Simulation summary

When BaSrIn₂O₅ (Cm) is calculated with DFT-PBE, the formation energy referenced to the Ima2 phases of Ba₂In₂O₅ and Sr₂In₂O₅ is 10.00 meV atom⁻¹.